Computed values

When H at an interstitial site near the interface of h-BN on monolayer WSe₂ (3.3 Å into the h-BN from interface 2, bonded to 1 N at charge +1, bonded to 2 B at charge -1) is calculated with HSE06+D3(BJ) (remark: one site in one model), the net spin magnetic moment in charge state +1 is 0.00 μ_B, the d(H–N), shortest bond of the H atom, q = +1 is 1.036 Å and the partial charge of the hydrogen atom from intrinsic atomic orbitals, charge state +1 is 0.36 e.
When F on N's site with added H near the interface of Si3N4 on the polar faces of GaN (1.2 Å into the GaN from interface 1, the Ga face, (0001), of GaN against Si3N4) is calculated with HSE06 (remark: one site in one model), the net spin magnetic moment in charge state +1 is 0.00 μ_B.
When O vacancy decorated with 2 H atoms near the amorphous HfO₂/amorphous InGaZnO₄ interface (2.0 Å into the amorphous InGaZnO4 from interface 2) is calculated with HSE06 (remark: one site in one model; the passivant doesn't stay bonded at the defect), the net spin magnetic moment in charge state +4 is 0.00 μ_B.
We ran HSE06 on a V_N–2H complex near the Al₂O₃/GaN(0001) interface (6.2 Å into the GaN from interface 2, the N face, (000-1), of GaN against Al2O3) (remark: one site in one model) and found that its net spin magnetic moment in charge state +2 is 1 μ_B and its largest Hirshfeld-projected spin on any one atom, an Ga atom, charge state +2 is 0.28 μ_B.
When an N vacancy decorated with 2 H atoms in the interfacial region of Si₃N₄ on Si(001) (2.1 Å into the amorphous Si3N4 from interface 1) is calculated with HSE06 (remark: one site in one model), the net spin magnetic moment in charge state +1 is 0.00 μ_B.
When the F-decorated V_S near the interface between amorphous Al₂O₃ and monolayer MoS₂ (1.5 Å into the monolayer MoS2 from interface 1) is calculated with HSE06+D3(BJ) (remark: one site in one model), the net spin magnetic moment in charge state 0 is 1 μ_B, the d(F–Mo), shortest bond of the F atom, q = 0 is 2.133 Å, the partial charge of the fluorine atom from intrinsic atomic orbitals, charge state 0 is -0.52 e and the largest Hirshfeld-projected spin on any one atom, an Mo atom, charge state 0 is 0.79 μ_B.
When N_O with added H near the a-HfO₂/a-In₂O₃ interface (5.5 Å into the amorphous In2O3 from interface 1) is calculated with HSE06 (remark: one site in one model; the passivant doesn't stay bonded at the defect), the net spin magnetic moment in charge state +5 is 1 μ_B and the largest Hirshfeld-projected spin on any one atom, an N atom, charge state +5 is 0.56 μ_B.
We ran HSE06 on a Si vacancy near the interface of nitrided SiO₂ on the polar faces of 4H-SiC (3.2 Å into the 4H-SiC from interface 1, the Si face, (0001), of 4H-SiC against nitrided SiO2, at a site bonded to 4 C) (remark: one site in one model) and found that its net spin magnetic moment in charge state -3 is 1 μ_B, its nearest C–C spacing across the vacancy for q = -3 is 3.34 Å and its largest Hirshfeld-projected spin on any one atom, an C atom, charge state -3 is 0.54 μ_B.